Computed values

formula; space group; experimental value; method; computed minimum direct band gap [eV]
LiBiO3; R-3c; LiBiO3 (Pccn): band gap 1.63 eV; LDA (VWN); 0.612